Simulation summary

Within DFT (PBEsol), the (010) surface of Ir2S3 [Pbcn] (6.0 Å film) is found to have a surface energy σ of 1.4 J m⁻².
Within HSE06+D3(BJ), a two-dimensional (2D) nanosheet of BiIn3Sb2Te9 [Cm, #8] (1-layer slab) is found to have a theoretical Eg (direct) of 0.945 eV.
Within DFT (r2SCAN), a Pd_Cu center in infinite-layer CaCuO2 (on 1 of 8 sublattice sites) is found to have an energy of substitution of 0.8 eV.
Within hybrid DFT (HSE06), the (11-20) face of Ga3N2P [P3m1, #156] (6.8 Å slab) is found to have an ionization potential (IP) of 5.6 eV.
Within EAM (force field), the (110) face of AuAg5 [P4/mmm, #123] (6.1 Å slab) is found to have a surface energy σ of 1.0 J m⁻².
BaNiAuP [P4/nmm, #129] was studied in HISS, where its electronic density of states near the Fermi level (within about 0.2 eV) equals 0.503 states/eV per atom.
A Cl_S center (next to 1 Re and 2 W) in a sheet of TaWReS6 (on 1 of 30 sublattice sites) was studied in DFT (PBEsol) (remark: doubtful), where its theoretical largest spacing between adjacent energy levels near the Fermi level equals 0.852 eV.
Sn substituting for P in In2Al2PAs3 [P-4m2] (1 in 4) was studied in TASK (remark: doubtful: the k-mesh, or the interpolation on it, may be too coarse), where its total magnetization of the cell equals 0.333 Bohr magnetons and its highest spin moment of any atom equals 0.064 Bohr magnetons.